First-principles data

Formula; System; Functional; Remark; Decadic logarithm of the reaction probability per incident molecule at 250 °C
clean (100) surface of TiN; "reaction [C6H6N]* + Mo(PhEt)2 → [C6H6N]Mo(PhEt)* + PhEt (Mo(PhEt)2 = bis(ethylbenzene)molybdenum) at a full inhibitor layer of aniline (bound by aniline → C6H6N* + ½ H2; 4.5 per nm²), less one molecule per cell,, supercell area 1.78 nm², p_gas = 10 Pa"; transition-state theory on r2SCAN+rVV10; "not checked against measurements; a structure isn't fully relaxed; no saddle was found; the products lie above the transition state; with estimated vibrations"; -14.2